DFT results

tetragonal IrZr2 in I4/mcm was studied in LDA, where its electronic DOS in a window of about ±0.2 eV centered on the Fermi energy equals 1.103 states/eV per atom.
Within revPBE, the (110) surface of tetragonal HfN2OTi2 in I4mm (d_slab = 8.6 Å) is found to have an electronic DOS in a window of about ±0.2 eV centered on the Fermi energy of 0.466 states/eV per atom.
Within PBEsol, a (001)-oriented slab of Al5Co (parent-cubic {111} orientation, with a thickness of about 13 Å) is found to have an electronic DOS in a window of about ±0.2 eV centered on the Fermi energy of 0.539 states/eV per atom.
Within PBEsol, the (110) surface of orthorhombic S2SnTe2W in Imm2 (d_slab = 16.1 Å) is found to have an electronic DOS in a window of about ±0.2 eV centered on the Fermi energy of 0.273 states/eV per atom.
A freestanding sheet of rhombohedral BrZr in R-3m (2-layer stack) was studied in rev-vdW-DF2 (remark: doubtful), where its electronic DOS in a window of about ±0.2 eV centered on the Fermi energy equals 0.180 states/eV per atom.
Within r2SCAN, the (010) surface of orthorhombic Si6VW2 in Immm (d_slab = 7.8 Å) is found to have an electronic DOS in a window of about ±0.2 eV centered on the Fermi energy of 0.697 states/eV per atom.
Within r2SCAN+rVV10, the (001) surface of Ti3Sn in Cmcm (9.4 Å film) is found to have an electronic DOS in a window of about ±0.2 eV centered on the Fermi energy of 1.246 states/eV per atom.
The (110) surface of Heusler MnNi2Sb (d_slab = 4.2 Å) was studied in PBE, where its electronic DOS in a window of about ±0.2 eV centered on the Fermi energy equals 0.754 states/eV per atom, its near-EF spin polarization equals -20.63 % and its largest single-site spin moment (m_max) equals 3.720 Bohr magnetons.
The (10-10) surface of hexagonal MoN2V in P63/mmc (d_slab = 4.8 Å) was studied in LDA, where its electronic DOS in a window of about ±0.2 eV centered on the Fermi energy equals 0.574 states/eV per atom.
Within WC, a (001) film of MgO (about 10 Å thick, with Ni for the outermost Mg) is found to have an electronic DOS in a window of about ±0.2 eV centered on the Fermi energy of 0.239 states/eV per atom, a near-EF spin polarization of -54.97 % and a largest single-site spin moment (m_max) of 1.449 Bohr magnetons.
A freestanding sheet of monoclinic NbS4Ta in Cm (2-layer stack) was studied in PBE, where its electronic DOS in a window of about ±0.2 eV centered on the Fermi energy equals 0.736 states/eV per atom.
AlSb in R-3m was studied in r2SCAN+D4, where its electronic DOS in a window of about ±0.2 eV centered on the Fermi energy equals 0.433 states/eV per atom and its average Fermi velocity equals 10.91 10⁵ m/s.
A (100)-oriented slab of MnO4V (~10 Å slab cut parallel to {110} of the tetragonal parent structure, with Se occupying the outermost O sites) was studied in PBE, where its electronic DOS in a window of about ±0.2 eV centered on the Fermi energy equals 0.385 states/eV per atom, its near-EF spin polarization equals 60.85 % and its largest single-site spin moment (m_max) equals 3.595 Bohr magnetons.
Within PBEsol, the (001) surface of MoSi2-type AlAu2 (d_slab = 4.4 Å) (remark: doubtful) is found to have an electronic DOS in a window of about ±0.2 eV centered on the Fermi energy of 0.369 states/eV per atom.
Within PW91, the (001) surface of rock-salt CNb in Fm-3m (d_slab = 6.7 Å) is found to have an electronic DOS in a window of about ±0.2 eV centered on the Fermi energy of 0.395 states/eV per atom.
orthorhombic N3Ti2Zr in Immm was studied in PBEsol, where its electronic DOS in a window of about ±0.2 eV centered on the Fermi energy equals 0.410 states/eV per atom.